- Cu in Fm-3m, cubic, atomic oxygen adsorbed on the (100) surface, surface: vicinal (9 -1 1), unreconstructed, step direction: [011], terrace width: 11.4 Å, coverage: 1 O per 7.6 Å of step, site: step, Cu neighbors: 2 terrace + 2 step foot: PBEsol height relative to the unrelaxed step edge -0.92 angstrom, lateral offset from the unrelaxed step edge toward the lower terrace 2.66 angstrom, nearest O–Cu separation 1.94 angstrom
- Mo in Im-3m, cubic, Cu impurity on the (110) surface, (5 4 -1) vicinal slab, no reconstruction, steps ∥ [1-11], terraces 11.5 Å across, 1 Cu/8.1 Å of step, Cu-for-Mo substitution at the step edge: PBEsol height relative to the unrelaxed step edge -0.21 angstrom, lateral offset from the unrelaxed step edge toward the lower terrace -0.14 angstrom, nearest Cu–Mo separation 2.52 angstrom
- Ru in P6_3/mmc, hexagonal, atomic oxygen adsorbed on the (0001) surface, unreconstructed, with the A step (close-packed, with a square microfacet), on the vicinal (01-19) surface with terraces 10.5 Å wide on average, between A and B steps in turn, one O per 8.1 Å of step, with O at the step, in an hcp hollow, bonded to 1 Ru of the terrace and 2 Ru of the step's foot: PBEsol height relative to the unrelaxed step edge -0.94 angstrom, lateral offset from the unrelaxed step edge toward the lower terrace 2.43 angstrom, nearest O–Ru separation 1.97 angstrom
- Ni in Fm-3m, cubic, Ag impurity on the (111) surface, Ag substituting for a surface-layer Ni atom at the foot of the close-packed B-type step (triangular microfacet) on unreconstructed vicinal (332), terrace width 11.3 Å, one Ag per 7.3 Å of step: PBEsol height relative to the unrelaxed step edge -1.80 angstrom, lateral offset from the unrelaxed step edge toward the lower terrace 0.84 angstrom, nearest Ag–Ni separation 2.48 angstrom